r2SCAN+rVV10 gives one Ar atom in Si$_{36}$N$_{22}$C$_{28}$H$_{54}$ model of a-SiCN:H at 39 at% H (TS geometry at one supercell's bottleneck, centred 1.81 Å from the nearest atom of the empty host, with a closest Ar–H contact of 2.62 Å) (remark: the glass is a bond-switching model) an atoms-in-molecules (AIM) charge on argon of -0.02 e, a maximum atomic displacement of the glass of 1.19 Å and a strain energy stored in the glass of 0.22 eV.